DFT results

I₂K₄O (I4/mmm, no. 139), (100) surface, 5.4-Å-thick slab by PBE+D3(BJ) -> ionization potential 2.74 eV
GaInN₂ (R3m, no. 160), germanium atom occupying a gallium lattice site, 1 of 7 replaced by DFT-r2SCAN -> substitution energy 1.44 eV
Hf2TiC3 (Immm), (001) surface, 9.6 Å film by DFT-PBEsol -> mean distance to the nearest neighbour 2.160 Å, distance between the film's outermost nuclei 7.739 Å, shortest distance between two atoms 2.110 Å
Rb6IBr5 (C2/m) by DFT-PBEsol -> calculated band gap 3.75 eV
CsLiO₄Te (I4̄, no. 82), (100) surface, 12.1-Å-thick slab by HSE06@PBE -> electron affinity 3.51 eV
Ag₃Zn (P6₃/mmc, no. 194) by DFT-PBEsol -> volume 15.9 Å³ per atom
GaIn₂SeTe₂ (P3m1, no. 156) by DFT-PBEsol -> bulk modulus 50 GPa
AgAs₂PtSr₂ (P6̄m2, no. 187), neutral platinum antisite on the silver site, supercell size: 24 atoms by DFT-PBEsol -> mean outward shift of the defect site's first shell of neighbours -0.058 Å, largest shift of a host atom 0.058 Å
GeSiW (I4mm, no. 107), (110) surface, 9.3-Å-thick slab by DFT-PBE -> surface energy 1.92 J/m²
Co₂InSb (P2₁, no. 4), (100) surface, 9.9-Å-thick slab by DFT-PBEsol -> net moment 0.39 μB per atom
CuAu-ordered AsGa₂Sb, neutral arsenic monovacancy, +2.4% biaxial (001) strain, 32-atom supercell, elemental reference states by PET-OMat-S (machine-learned potential) -> defect formation energy 2.90 eV
Cd₃S₅SeZn₃ (P3m1, no. 156), bromine atom occupying a sulfur lattice site (site 3 of 5), 1 of 15 replaced by DFT-PBEsol -> calculated widest gap near the Fermi level 0.864 eV, calculated gap between filled and empty levels 0.000 eV